Simulation summary

According to rev-vdW-DF2, Li4NCl (No. 166) ((0001) plane strained biaxially by -1%) (remark: doubtful) has a direction-averaged hole mass mh (harmonic mean) of 0.981 m₀.
At the CHGNet 0.3.0 (machine-learned potential) level, CaAlGa3O7 (No. 1) (under uniaxial strain of +2% in the [010] direction, other dimensions fixed) shows a lowest zone-center optical phonon frequency (negative if imaginary) of 77.96 1/cm.
At the PBEsol level, VMoSi2C4 (No. 156) shows a computed energy band gap of 0.00 eV.
At the r2SCAN level, La2Sc2InN5 (No. 160) shows an atomic volume of 14.3 Å³ per atom.
According to PET-OMAD-S (machine-learned potential), Y3Zn2 (Cmmm) (remark: without LO-TO splitting) has a maximum zone-center phonon frequency (no LO-TO splitting) of 185 1/cm.
According to PBEsol, ordered Hf0.5Zr0.5O2 (No. 59) (under +2.25% shear between [010] and [100]) (remark: without LO-TO splitting) has a maximum zone-center phonon frequency (no LO-TO splitting) of 658 1/cm.
At the PET-OMat-S (machine-learned potential) level, La4RuIrAg2 (No. 6) shows a Voigt–Reuss–Hill shear modulus of 15.37 GPa, an isotropic Young's modulus in the Voigt–Reuss–Hill (VRH) scheme of 41.77 GPa, a highest zone-center phonon frequency of the computed cell of 137.9 1/cm, an alloy formation enthalpy from the P21/m parent compounds La2IrAg and La2RuAg of -4.125 meV per atom, a polycrystalline Poisson's ratio ν (Hill average) of 0.359 and a speed of sound (longitudinal, polycrystalline) of 2.921 km s⁻¹.
At the AM05 level, BaCa3Se4 (P4/mmm) shows an elastic constant C13 of 16.09 GPa, an elastic constant C33 of 106.1 GPa, an elastic constant C44 of 21.60 GPa, a polycrystalline Poisson's ratio ν (Hill average) of 0.240, a speed of sound (longitudinal, polycrystalline) of 4.513 km s⁻¹ and a transverse sound velocity vt of the polycrystalline aggregate of 2.639 km s⁻¹.